Computed values

According to r2SCAN, rutile GeO2 (101) (thickness t = 7.3 Å) has a ⟨dNN⟩ of 1.786 Å, a height difference between the highest and lowest nuclei in the film of 6.660 Å and a minimum atomic pair distance r_min of 1.745 Å. At the PBE level, a (100) slab of umangite (Cu3Se2) (thickness t = 6.4 Å) shows a ⟨dNN⟩ of 2.348 Å, a height difference between the highest and lowest nuclei in the film of 6.058 Å and a minimum atomic pair distance r_min of 2.320 Å. According to PBEsol, the (11-20) surface of pilsenite (Bi4Te3) (R-3m) (11.1 Å film) has a ⟨dNN⟩ of 3.008 Å, a height difference between the highest and lowest nuclei in the film of 8.773 Å and a minimum atomic pair distance r_min of 2.939 Å. According to PBE, Mg3Au (0001) (P63/mmc) (thickness t = 12.9 Å) has a ⟨dNN⟩ of 2.771 Å, a height difference between the highest and lowest nuclei in the film of 11.32 Å and a minimum atomic pair distance r_min of 2.712 Å. According to PBEsol, ordered Cd0.75Zn0.25Se (010) (Cm) (thickness t = 8.4 Å) has a ⟨dNN⟩ of 2.502 Å, a height difference between the highest and lowest nuclei in the film of 7.100 Å and a minimum atomic pair distance r_min of 2.374 Å. According to PBEsol, MgCdSSe (11-20) (P3m1) (thickness t = 16.7 Å) has a ⟨dNN⟩ of 2.475 Å, a height difference between the highest and lowest nuclei in the film of 15.07 Å and a minimum atomic pair distance r_min of 2.368 Å. According to PBEsol, Th2S3-type Ti2O3 (100) (Pnma) (thickness t = 15.6 Å) has a ⟨dNN⟩ of 1.997 Å, a height difference between the highest and lowest nuclei in the film of 15.00 Å and a minimum atomic pair distance r_min of 1.889 Å. At the PBEsol level, a (001) film of MnO (roughly 11 Å in thickness, outermost Mn sites occupied by Co) shows a ⟨dNN⟩ of 2.016 Å, an out-of-plane distance between the outermost atoms of 8.364 Å and a nearest-neighbor distance between a substituted site and the rest of the film of 2.122 Å.